{"formula": "hexagonal Co4MgPb", "sg": "No. 187", "case": "at p = 10 GPa", "xc": "DFT-PBEsol", "lattice constant a [Å]": 4.203, "lattice constant c [Å]": 4.948, "density [g/cm³]": 10.25, "mean distance to the nearest neighbour [Å]": 2.393, "mean distance from the Co site to its first shell of neighbours [Å]": 2.649}
{"formula": "rhombohedral Ga2InN3", "sg": "No. 146", "xc": "DFT (r2SCAN)", "lattice constant a [Å]": 5.732, "lattice constant c [Å]": 16.15, "density [g/cm³]": 6.424, "mean distance to the nearest neighbour [Å]": 1.980, "shortest distance from Ga to its first shell of neighbours [Å]": 1.922, "longest distance from Ga to its first shell of neighbours [Å]": 2.024}